compound, symmetry, functional, result
Pb6Te2SeS3, C2/m, PBEsol, mean distance from Te to its 6 nearest neighbours 3.176 Å; mean distance from Se to its 6 nearest neighbours 3.083 Å
Sn2Pb6Se5Te3, Pm, PBEsol, mean distance from Te to its 6 nearest neighbours 3.174 Å
Sn2Ge2Te3Se, Cm, r²SCAN, mean distance from Te to its 6 nearest neighbours 3.129 Å; mean distance from Se to its 6 nearest neighbours 3.035 Å
Sn4Se2TeS, C2/m, PBEsol, mean distance from Te to its 6 nearest neighbours 3.088 Å; mean distance from S to its 6 nearest neighbours 2.920 Å